First-principles data

When a neutral V_Pt center (4-fold site) in tetragonal AuGa4Pt3Y2 (space group P-4m2) (30-atom simulation cell) is calculated with r²SCAN, the average outward relaxation of the first-neighbor shell around the defect is -0.131 Å and the maximum atomic displacement in the host lattice is 0.141 Å.